Calculations on an O atom (bonded to 3 In and 1 Ga at 1.84 to 2.33 Å) in amorphous In-Ga-Zn oxide (In:Ga:Zn = 10:1:1) (defect-free, quenched sample 1) with LAK on r²SCAN geometries (remark: such values missed their lab check; a learned potential made the glass) yield a ¹⁷O NMR quadrupolar coupling parameter C_Q of 2.23 MHz.
Calculations on an interstitial F atom adjacent to an interstitial C atom (F$_{i}$–C$_{i}$) in diamond cubic Si (Cs geometry, charge q = -1) with PBEsol at r²SCAN's lattice (remark: further local modes may be missing) yield a mean bond length d_C–Si from the defect C to its 3 nearest Si atoms (64-atom host supercell, 1×1×1 k-mesh) of 1.798 angstrom and a F–Si bond length at the defect (64-site supercell, single k-point) of 1.685 angstrom.